Computed values

| Compound | Space group | Theory | ΔH_f [eV per atom] | lab value |
|---|---|---|---|---|
| SiAs | P63/mmc | r²SCAN+rVV10 | -0.10 | - |
| TiNa2O3 | C2/c | r²SCAN+rVV10 | -2.69 | TiNa2O3 (phase not stated): formation enthalpy = -1591.2 kJ/mol (298 K) |
| PdAsSe | P2_13 | r²SCAN+rVV10 | -0.40 | - |
| ScTiO3 | Pnma | r²SCAN+U | -3.50 | - |
| NiMgB | Pnma | GGA-PBEsol | -0.22 | - |
| V2ZrH3 | R3m | r²SCAN | -0.34 | - |
| Mg3B2C4N4 | C2/m | r²SCAN+rVV10 | -0.09 | - |
| BiPdCa | F-43m | r²SCAN | -0.78 | - |